DFT (PBEsol) run on C15 CaPt2 in Fd-3m finished: D(E) averaged from about 0.2 eV below to about 0.2 eV above EF = 0.707 states/eV per atom